## Hf4PtPd (space group P4/mmm)
PBEsol results
remark: without LO-TO splitting
highest zone-center phonon frequency: 175 cm-1

## AlAs2In5Sb4 (space group P3m1, no. 156), at the lattice parameters of Ga5AlAs2Sb4
PBEsol results
remark: without LO-TO splitting
highest zone-center phonon frequency: 368 cm-1

## titanium orthosilicate (space group I-4m2, no. 119)
PBEsol results
remark: without LO-TO splitting
highest zone-center phonon frequency: 793 cm-1

## ordered Sn0.75Ge0.25O2 (space group P-4m2, no. 115), (110) plane strained biaxially by +1%
r2SCAN+D3(BJ)-ATM results
remark: without LO-TO splitting
highest zone-center phonon frequency: 794 cm-1

## lutetium indium gallium nitride (LuIn3GaN5) (space group R3m, no. 160)
PET-OMAD-S (machine-learned potential) results
remark: without LO-TO splitting
highest zone-center phonon frequency: 634 cm-1

## silver bismuth gallium sulfide (Ag2BiGaS4) (space group I-4, no. 82)
MACE-MPA-0 (machine-learned potential) results
remark: without LO-TO splitting
highest zone-center phonon frequency: 284 cm-1

## Hf2MoIn (space group P4/mmm), at 4 GPa
PET-OMat-S (machine-learned potential) results
remark: without LO-TO splitting
highest zone-center phonon frequency: 195 cm-1

## Pt-Pd-Al compound Pt4Pd3Al (space group I4/mmm, no. 139)
SevenNet-0 (machine-learned potential) results
remark: without LO-TO splitting
highest zone-center phonon frequency: 177 cm-1

## barium silver molybdenum sulfide (BaAg2MoS4) (space group I222, no. 23)
HSE06 results
remark: not the ground state; without LO-TO splitting
highest zone-center phonon frequency: 381 cm-1

## La-Pd-In-Ga compound LaPdInGa2 (space group I-4m2, no. 119)
HSE06 results
remark: without LO-TO splitting
highest zone-center phonon frequency: 229 cm-1

## AcHgIO6 (space group P312, no. 149), (0001) plane strained biaxially by -3%
PBEsol results
remark: without LO-TO splitting
highest zone-center phonon frequency: 701 cm-1

## lithium yttrium arsenide (Li3YAs2) (space group P-3m1, no. 164)
r2SCAN results
remark: without LO-TO splitting
highest zone-center phonon frequency: 446 cm-1

## magnesium metastannate (space group P2_1/m, no. 11)
MACE-MPA-0+D3(BJ) (machine-learned potential) results
remark: without LO-TO splitting
highest zone-center phonon frequency: 709 cm-1

## Sc5SbP4 (space group Immm), on the lattice of Y5SbP4
PBEsol results
remark: without LO-TO splitting
highest zone-center phonon frequency: 268 cm-1

## lanthanum palladium silicide (LaPdSi) (space group I4_1md, no. 109), uniaxial strain ∥ [110]: +2.25%, transverse dimensions constant
r2SCAN results
remark: without LO-TO splitting
highest zone-center phonon frequency: 293 cm-1

## Mg-Zn-Ga compound Mg2ZnGa5 (space group Cmmm, no. 65)
r2SCAN results
remark: without LO-TO splitting
highest zone-center phonon frequency: 250 cm-1

## Fe2Na2OTe2 (space group I4/mmm, no. 139), at the lattice parameters of Na2Fe2OSe2
r2SCAN results
remark: without LO-TO splitting
highest zone-center phonon frequency: 441 cm-1

## Cu2LaO2ScTe2 (space group P4mm, no. 99)
optPBE-vdW results
remark: without LO-TO splitting
highest zone-center phonon frequency: 438 cm-1

## CNZr4 (space group Cmmm, no. 65), (010) plane strained biaxially by +2%
HSEsol results
remark: without LO-TO splitting
highest zone-center phonon frequency: 616 cm-1

## YZrB4 (space group P6/mmm)
PET-OMAD-S (machine-learned potential) results
remark: without LO-TO splitting
highest zone-center phonon frequency: 715 cm-1

## ordered CdS0.75Te0.25 (space group P3m1, no. 156)
r2SCAN results
remark: without LO-TO splitting
highest zone-center phonon frequency: 290 cm-1

## SnTeSe4 (space group C2/m)
PET-OMat-S+D3(BJ) (machine-learned potential) results
remark: without LO-TO splitting
highest zone-center phonon frequency: 238 cm-1

## aluminum phosphide (space group P4_2/mnm, no. 136), (100) plane strained biaxially by -3%
LDA results
remark: without LO-TO splitting
highest zone-center phonon frequency: 480 cm-1

## barium iron bismuth oxide (Ba3FeBi2O9) (space group P-3m1, no. 164)
r2SCAN results
remark: without LO-TO splitting
highest zone-center phonon frequency: 565 cm-1

## Ta-Mo compound Ta3Mo5 (space group Im-3m, no. 229)
PET-OMAD-S (machine-learned potential) results
remark: without LO-TO splitting
highest zone-center phonon frequency: 247 cm-1

## Ti-Ta-Hf-Ru compound TiTaHfRu3 (space group P3m1, no. 156)
PET-MAD-S 1.6 (machine-learned potential) results
remark: without LO-TO splitting
highest zone-center phonon frequency: 230 cm-1

## Ta-Ti-Ru compound TaTi2Ru3 (space group P4/mmm, no. 123)
r2SCAN results
remark: without LO-TO splitting
highest zone-center phonon frequency: 312 cm-1

## Cd3GaIn2P3Se3 (space group Cm, no. 8), pressure: 1 GPa
MACE-MPA-0+D3(BJ) (machine-learned potential) results
remark: without LO-TO splitting
highest zone-center phonon frequency: 341 cm-1

## Rb2NaCaF6 (space group Fm-3m), at 12 GPa
HISS results
remark: without LO-TO splitting
highest zone-center phonon frequency: 562 cm-1

## Ba-Au-Sn compound BaAuSn (space group P6_3/mmc, no. 194), (11-20) plane strained biaxially by -0.75%
PBEsol results
remark: without LO-TO splitting
highest zone-center phonon frequency: 157 cm-1

## ScGaN2 (space group P2/m), -1.2% biaxial strain in the (100) plane
r2SCAN results
remark: without LO-TO splitting
highest zone-center phonon frequency: 723 cm-1

## Ta-Ni-Ga compound Ta2Ni2Ga (space group Cmmm, no. 65)
PBEsol results
remark: without LO-TO splitting
highest zone-center phonon frequency: 309 cm-1